Computed values

compound & space group & system & functional & surface energy σ [J m⁻²] \\
\hline
(001) Hg1 P2 surface & #96 & thickness t = 9.8 Å & PBEsol & 0.41 \\
(110) zircon-type TmVO$_4$ surface & - & thickness t = 5.0 Å & PET-OMat-S (machine-learned potential) & 0.71 \\